First-principles data

the aqueous cleavage of the Si-Si bond of SiH2(SiH3)-SiH3 (a cluster model of silicon) by water, 4 further explicit waters, in pure water, direct path with no adduct by ωB97M-V/C-PCM//B3LYP-D4 (remark: this method missed its lab check) → ΔG of the reactant complex vs. separated reactants (25 °C) 33.1 kJ/mol, Gibbs energy at 25 °C of the activated complex (forming Si···O, breaking Si···Si, transfer of 4 H) minus that of the isolated reactants 142.5 kJ/mol, relative free energy of the product complex (PC) at 25 °C, with the sum of the isolated reactants set to zero -40.1 kJ/mol
the aqueous cleavage of the Mo-O bond of MoO2(OH)-OMoO2OH (a cluster model of MoO3) by F⁻, 6 further explicit waters, etchant at 1 mol/L, a path on which the metal first binds the new group by PBE0-D3(BJ)/SMD//B3LYP-D4 (remark: this method missed its lab check; includes the metal's uptake of water; the metal may hold too few waters; forms with a further bridge, which can be much lower, were left out) → ΔG of the reactant complex vs. separated reactants (25 °C) -40.1 kJ/mol, Gibbs free energy of the first transition state (Mo-F bond formation and H transfer) relative to the separated reactants at 25 °C -30.5 kJ/mol, ΔG(separated reactants → intermediate) at 25 °C, with the bond still intact and a new ligand other than water on the metal -62.4 kJ/mol, relative free energy of the product complex (PC) at 25 °C, with the sum of the isolated reactants set to zero -32.1 kJ/mol